LDA predicts that rutile GeO$_{2}$ (space group P4$_{2}$/mnm, #136) has a total-energy difference E − E_P3221 of -201.8 meV/atom.

PET-MAD-S 1.6 (machine-learned potential) gives trigonal Se (remark: doubtful: it includes the strain energy of another functional's geometry) a total-energy difference E − E_P3221 of -0.41 meV/atom.

r2SCAN predicts that HgTe (space group P63/mmc) has a total-energy difference E − E_P3221 of 106.4 meV/atom and a Fermi-surface average of v$_{F}$ of 2.604 10⁵ m/s.

PET-OMat-S (machine-learned potential) gives S (space group P3121) (remark: doubtful: it includes the strain energy of another functional's geometry) a total-energy difference E − E_P3221 of -1.13 meV/atom.

PBE+D3(BJ) predicts that AlPO$_{4}$ (space group P2$_{1}$, #4) (remark: doubtful: it includes the strain energy of another functional's geometry) has a total-energy difference E − E_P3221 of 23.34 meV/atom.

LDA gives trigonal Te (space group P3121) a total-energy difference E − E_P3221 of 0.01 meV/atom.

vdW-DF predicts that alpha-cristobalite SiO2 (space group P41212) has a total-energy difference E − E_P3221 of 14.57 meV/atom.

PBE predicts that AlBiO4 (space group I-4) (remark: doubtful: it includes the strain energy of another functional's geometry) has a total-energy difference E − E_P3221 of 12.15 meV/atom.

PBE gives zinc-blende HgS (remark: doubtful: it includes the strain energy of another functional's geometry) a total-energy difference E − E_P3221 of -25.31 meV/atom.